Calculated properties

Q: What does DFT-PBEsol give for the monoclinic NbCuTe$_2$ (010) surface (space group P2$_1$/m) (7.5 Å thick film)?
A: The CBM depth below vacuum is 4.25 eV.

Task: estimate the DFT-PBEsol result for orthorhombic Mo$_2$Rh$_4$CoNi (space group Ima2).
Answer: formation enthalpy -0.19 eV/atom

Q: What does hybrid DFT (HSE06) give for monoclinic gadolinium scandate (space group P2$_1$/m)?
A: The magnetic moment per atom is 1.40 μB/atom.

Task: estimate the DFT-PBEsol result for the triclinic Ag$_8$Cu (100) surface (space group P$\bar{1}$) (9.4 Å thick film).
Answer: electronic density of states near the Fermi level (within about 0.2 eV) 0.271 states/eV per atom

Task: estimate the AM05 result for Co incorporated on the Fe sublattice (CoFe) in tetragonal LaFeSn$_3$ (space group I4mm) (on 1 of 5 sublattice sites) (remark: doubtful: it includes the strain energy of another functional's geometry).
Answer: energy of substitution -0.50 eV

Task: estimate the DFT (r2SCAN) result for Li4SSe (space group P4/mmm).
Answer: lattice parameter along the a axis 4.115 angstrom and lattice parameter c 5.834 angstrom

Q: What does PET-MAD-S 1.6 (machine-learned potential) give for PbCdSn2Se4 (space group C2/m)?
A: The incompressibility is 46 GPa.

Task: estimate the DFT (r2SCAN) result for Ni substituting for Rh in RhPt2Zn (space group Cmmm) (1 in 8).
Answer: lattice parameter along the a axis 5.519 angstrom, b-axis length 7.525 angstrom, lattice parameter c 2.746 angstrom, mean dopant–neighbour distance over the 12 closest atoms 2.705 angstrom and ΔV/V (per-atom volumes) -0.672 %

Task: estimate the vdW-DF-C09 result for a neutral Sn vacancy (site 1 of 2) in Ti2Sn2SSe7 (space group P3m1) (36-atom cell, from the pure elements) (remark: doubtful: it includes the strain energy of another functional's geometry).
Answer: E$_f$ 3.86 eV

Task: estimate the DFT-PBEsol result for a neutral Ge antisite on the As site (GeAs) in monoclinic BaGeAs$_2$O$_8$ (space group C2/m) (36-atom supercell, referenced to the pure elements) (remark: doubtful: two programs disagree under PBEsol).
Answer: E$_f$ 1.02 eV

Q: What does hybrid DFT (HSE06) give for the tetragonal BaMn$_2$Bi$_2$ (100) surface (space group I4/mmm) (4.5 Å thick film) (remark: not the ground state)?
A: The electronic density of states near the Fermi level (within about 0.2 eV) is 0.414 states/eV per atom, the spin polarisation near the Fermi level is -41.09 % and the maximum local spin moment is 4.517 μB.

Task: estimate the PET-OMat-S (machine-learned potential) result for hexagonal Zr$_3$Ni$_2$PdAl$_3$ (space group P$\bar{6}$2m).
Answer: elastic stiffness constant C$_{44}$ 78.73 GPa, highest zone-center phonon frequency of the computed cell 330.5 cm⁻¹, isotropic Poisson ratio (VRH) 0.345, longitudinal sound velocity v$_l$ (polycrystalline) 5.405 km/s, polycrystalline transverse sound velocity 2.629 km/s and Debye temperature derived from elastic moduli 343.9 K

Q: What does DFT (r2SCAN) give for tetragonal FePd$_7$ (space group I4/mmm)?
A: The electronic density of states near the Fermi level (within about 0.4 eV) is 0.874 states/eV per atom, the spin polarisation near the Fermi level is -34.02 % and the maximum local spin moment is 3.600 μB.

Task: estimate the r²SCAN+SOC result for the monoclinic Nb$_5$V (100) surface (space group C2/m) (14.5 Å thick film) (remark: doubtful: it includes the strain energy of another functional's geometry).
Answer: specific surface energy 2.29 J/m2

Q: What does vdW-DF3-opt2 give for the trigonal dititanium carbide (11$\bar{2}$0) surface (space group P$\bar{3}$m1) (9.1 Å thick film)?
A: The electronic density of states near the Fermi level (within about 0.2 eV) is 1.013 states/eV per atom.

Q: What does DFT-PBEsol give for orthorhombic Co$_4$ZrNbGe$_4$ (space group Cmmm)?
A: The longitudinal sound velocity v$_l$ (polycrystalline) is 5.950 km/s, the polycrystalline transverse sound velocity is 3.162 km/s and the Debye temperature derived from elastic moduli is 438.1 K.

Q: What does hybrid DFT (HSE06) give for the rhombohedral Pt$_2$CuZn (11$\bar{2}$0) surface (space group R$\bar{3}$m) (6.9 Å thick film)?
A: The E$_{vac}$ − E$_F$ is 4.62 eV.

Q: What does DFT-PBEsol give for Tl5Br4I (space group I4/mmm) (remark: without LO-TO splitting)?
A: The highest Γ-point phonon frequency is 99 cm⁻¹.

Q: What does DFT (r2SCAN) give for Be substituting for In in Pd3In (space group Pm-3m) (1 in 8)?
A: The lattice parameter along the a axis is 3.975 angstrom, the mean dopant–neighbour distance over the 12 closest atoms is 2.742 angstrom and the ΔV/V (per-atom volumes) is -1.748 %.

Task: estimate the MS-PBEl result for a neutral Y vacancy in Y4ZrN5 (space group I4/m) (30-atom cell, from the pure elements) (remark: doubtful: it includes the strain energy of another functional's geometry).
Answer: E$_f$ 4.45 eV

Task: estimate the HSE12 result for the (001) surface of SrBiAs (space group Cmcm) (6.5 Å film).
Answer: calculated band gap E$_g$ 0.00 eV

Task: estimate the DFT-PBEsol result for orthorhombic Sc$_2$Pd$_2$Ga (space group Immm).
Answer: volume per atom 17.7 Å³/atom

Q: What does DD-r²SCANH give for trigonal ordered Hf$_{0.25}$Zr$_{0.5}$Ti$_{0.25}$S$_2$ (space group P$\bar{3}$m1)?
A: The calculated largest spacing between adjacent energy levels near the Fermi level is 1.214 eV and the calculated E$_{gap}$ (HOMO-LUMO) is 1.214 eV.

Q: What does DFT (LDA) give for the (100) surface of Sr2In3Bi2 (space group C2/m) (11.2 Å film)?
A: The specific surface energy is 0.55 J/m2.